Formula & System & Functional & Remark & Result \\
\hline
amorphous Al$_{2}$O$_{3}$ surface with an OH density of 7.2 nm⁻² & reaction O-H* + SiH2Cl2 → O-SiH2Cl* + HCl, at a gas pressure of 10 Pa, in a 1.11 nm² simulation cell & transition-state theory on r²SCAN+rVV10 & this method missed its lab check on sticking probabilities; a lower path may exist; an adduct forms first, over the path's highest saddle; one patch of a glass that a learned potential made; other bonds change too; the saddle covers only part of the step; the slab has a lower form & log10 of the reaction probability per collision (250 °C) -1.6 \\
bare (110) face of molybdenum & MoF6 adsorbed on a full inhibitor layer of acetylacetone (enol) (bound by Hacac → C5H7O2* + ½ H2; 3.3 per nm²), surface cell area 1.54 nm² & optB88-vdW//r²SCAN+rVV10 & not checked against measurements; the adsorbed precursor is ionized, so this holds only at about one per cell & molecular adsorption energy (negative if bound) -1.59 eV \\
bare TiN(100) slab & tricarbonyl(trimethylenemethane)ruthenium adsorbed on a full inhibitor layer of iodoethane (bound by EtI → C2H5* + I*; 1.7 per nm²), less one molecule per cell,, surface cell area 1.78 nm² & r²SCAN+rVV10 & a better pose may have been missed; its electronic state is in doubt & shortest distance from the molecule's O to the surface's Ti 2.45 Å; height of the precursor's Ru above the undisturbed layer's top heavy atom 0.8 Å; net Bader charge of the adsorbed molecule -0.09 e \\
amorphous HfO$_{2}$ surface with an OH density of 6.7 nm⁻² & tetrakis(dimethylamido)hafnium adsorbed on a full inhibitor layer of (dimethylamino)dimethyl(3,3,3-trifluoropropyl)silane (bound by SiMe2(C2H4CF3)(NMe2) + H* → SiC5H10F3* + C2H7N; 1.7 per nm²), less one molecule per cell,, surface cell area 1.19 nm² & optB88-vdW//r²SCAN+rVV10 & not checked against measurements; one patch of a glass that a learned potential made & molecular adsorption energy (negative if bound) -1.57 eV \\
bare (110) face of copper & reaction MoO2Cl2 → MoO2Cl* + Cl* at a full inhibitor layer of (dimethylamino)trimethylsilane (bound by SiMe3(NMe2) → SiC5H14N* + ½ H2; 1.9 per nm²), less one molecule per cell,, surface cell area 1.08 nm² & optB88-vdW//r²SCAN+rVV10 & not checked against measurements & reaction energy (from the separated reactants to the adsorbed products) -2.36 eV \\
amorphous SiO$_{2}$ surface with an OH density of 4.1 nm⁻² & bis(hexafluoroacetylacetonato)copper adsorbed, surface cell area 2.90 nm² & transition-state theory on r²SCAN+rVV10 & not checked against measurements; one patch of a glass that a learned potential made; the slab has a lower form & Arrhenius activation energy of molecular desorption (250 °C) 1.31 eV; log10 of the prefactor of molecular desorption in s⁻¹ (250 °C) 18.6; log10 of the rate constant of molecular desorption in s⁻¹ (150 °C) 3.0; log10 of the rate constant of molecular desorption in s⁻¹ (250 °C) 6.0; log10 of the rate constant of molecular desorption in s⁻¹ (350 °C) 8.0; log10 of the rate constant of molecular desorption in s⁻¹ (450 °C) 9.5 \\
bare W(110) & reaction C4H7O* + H2O → C4H8O + OH* at a full inhibitor layer of butanoic acid (bound by nPrCOOH → C4H7O* + O* + ½ H2; 4.0 per nm²), 1.48 nm² cell, gas at 10 Pa & transition-state theory on optB88-vdW//r²SCAN+rVV10 & r2SCAN+rVV10 missed its lab check on layers' densities and losses; the loss may only thin the layer & log10 of the net rate per site in s⁻¹, ignoring competing reactions (150 °C) -3.6; log10 of the net rate per site in s⁻¹, ignoring competing reactions (250 °C) -1.8; log10 of the net rate per site in s⁻¹, ignoring competing reactions (350 °C) -0.7; log10 of the net rate per site in s⁻¹, ignoring competing reactions (450 °C) -0.1 \\
bare (0001) face of ruthenium & reaction Al(iBu)3 → C12H26Al* + H* (by C-H scission; Al(iBu)3 = triisobutylaluminium) at a full inhibitor layer of aniline (bound by aniline → C6H6N* + ½ H2; 1.9 per nm²), surface cell area 1.57 nm² & rev-vdW-DF2//r²SCAN+rVV10 & not checked against measurements & transition-state energy (relative to the separated reactants) -0.44 eV; activation barrier (from the adsorbed state) 1.23 eV; shift of the transition-state energy by the inhibitor (inhibited less uninhibited surface, each at its best site) 1.74 eV; reaction energy (from the separated reactants to the adsorbed products) -1.30 eV \\
NiSi(010) (bare, space group Pnma, shortest axis b) & MoO2Cl2 adsorbed on a full inhibitor layer of aniline (bound by aniline → C6H6N* + H*; 2.7 per nm²), less one molecule per cell,, surface cell area 1.13 nm² & rev-vdW-DF2//r²SCAN+rVV10 & not checked against measurements; the slab has a lower form & molecular adsorption energy (negative if bound) -2.33 eV \\
hydrogen-terminated silicon (110) surface with one H atom on each topmost Si & reaction Si-H* + MoOCl4 → Si-(MoOCl4·H)*, at a gas pressure of 10 Pa, in a 1.25 nm² simulation cell & transition-state theory on r²SCAN+rVV10 & this method missed its lab check on sticking probabilities; an electron probably moves on adsorption; the path was followed in a higher electronic state; the product can fall back, so it assumes a further step that takes 1 s; with estimated vibrations & log10 of the net rate per site in s⁻¹, ignoring competing reactions (150 °C) -8.5; log10 of the net rate per site in s⁻¹, ignoring competing reactions (250 °C) -8.9; log10 of the net rate per site in s⁻¹, ignoring competing reactions (350 °C) -9.2; log10 of the net rate per site in s⁻¹, ignoring competing reactions (450 °C) -9.4 \\
bare (0001) face of cobalt & bis(tert-butylimido)bis(dimethylamido)molybdenum adsorbed, at a gas pressure of 10 Pa, in a 1.47 nm² simulation cell & transition-state theory on rev-vdW-DF2//r²SCAN+rVV10 & this method missed its lab check on desorption & log10 of the equilibrium fractional coverage by the intact molecule, ignoring reactions (250 °C) 0.0 \\
(0001) surface of wurtzite CoO bearing 5.7 bridging OH groups per square nanometre, representing cobalt native oxide & reaction Ru(tmm)(CO)3 → C7H5O3Ru* + H* (by C-H scission, and then H2O leaves to the gas; Ru(tmm)(CO)3 = tricarbonyl(trimethylenemethane)ruthenium) at a full inhibitor layer of aniline (bound by aniline + OH* → C6H6N* + H2O; 3.6 per nm²), less one molecule per cell,, at a gas pressure of 10 Pa, in a 1.40 nm² simulation cell & transition-state theory on r²SCAN+rVV10 & not checked against measurements; an unconfirmed saddle; other bonds change too; with estimated vibrations & log10 of the net rate per site in s⁻¹, ignoring competing reactions (150 °C) -9.4; log10 of the net rate per site in s⁻¹, ignoring competing reactions (250 °C) -7.1; log10 of the net rate per site in s⁻¹, ignoring competing reactions (350 °C) -5.5 \\
β-Si$_{3}$N$_{4}$(0001) with 6.0 Si-H/nm² and 6.0 NH/nm² & reaction N-H* + Ru(EtCp)2 → N-Ru(EtCp)* + EtCpH (Ru(EtCp)2 = bis(ethylcyclopentadienyl)ruthenium), surface cell area 1.50 nm² & HSE06-D3(BJ)//r²SCAN+rVV10 & r2SCAN+rVV10 missed its lab check on barriers & activation barrier (from the adsorbed state) 3.26 eV; transition-state energy (relative to the separated reactants) 2.33 eV \\
H-terminated 4H-SiC(0001) (one H per surface Si atom) & MoF6 adsorbed, at a gas pressure of 10 Pa, in a 0.98 nm² simulation cell & transition-state theory on r²SCAN+rVV10 & not checked against measurements; an electron probably moves on adsorption; on the hexagonally stacked one of this polytype's two terraces & log10 of the equilibrium fractional coverage by the intact molecule, ignoring reactions (250 °C) -9.7 \\